Simulation summary

theta-aluminum oxide, (001) surface, film 16.4 angstroms in thickness | r2SCAN+D4 | calculated band gap: 3.58 eV; vs experiment: bulk Al2O3 (θ, C2/m): band gap = 7.4 eV
gallium phosphide [R3̄m], neutral Hᵢ, Ga-rich limit, 28-atom supercell | DFT (LDA) (remark: doubtful: it includes the strain energy of another functional's geometry) | formation energy: 0.85 eV